Calculated properties

a free-standing (001) film of 6 cation layers cut from antipolar orthorhombic (Pbca) ZrO2, indexed on a 10.1 × 5.3 × 5.1 Å cell, bare, doped with 1 Al for Zr and 1 interstitial H per 53 Å² cell, dopants in the second cation layer by r2SCAN on r2SCAN+rVV10 geometries (remark: not checked against measurements; includes a lasting rearrangement of the host) -> Al solution energy with α-Al2O3 and H2O as reactants and monoclinic ZrO2 as product -0.301 eV per Al, doping-induced change in the vacuum level difference (dopant-side surface minus opposite surface) 1.21 eV